1. tetragonal Ag4As2Ba (space group #136), (0 0 1) slab, 8.6 Å film: HISS work function Φ 4.3 eV
2. rhombohedral Au3In3Sb (space group #148), (10-11) slab, 13.2 Å film: r2SCAN+D3(BJ)-ATM (remark: doubtful: it includes the strain energy of another functional's geometry) surface energy 0.6 J/m²
3. La3NZn, (11-20)-cut slab, about 11 Å thick (on the ordered crystal's own axes), with Lu for the outermost La: HISS calculated electronic band gap 0.0 eV
4. tetragonal FeMg2O4 (space group #141), neutral interstitial nitrogen, 28-atom cell: optB86b-vdW N(E) within ~0.4 eV of EF 0.290 states/eV per atom, spin polarization around the Fermi energy 34.95 %, net spin magnetic moment per cell 18.5 μB, highest spin moment of any atom 3.827 μB